Crystal & Space group & Method & ρ_calc [g/cc] & Formation energy with respect to competing phases [meV atom⁻¹] & Atomization energy per atom [eV per atom] & Density of states at the Fermi level [per eV per atom] \\
\hline
tetragonal Pd3 Ru2 Sb5 & I4/mmm, No. 139 & r2SCAN+rVV10 & 9.73 & 227 & 4.21 & 0.55 \\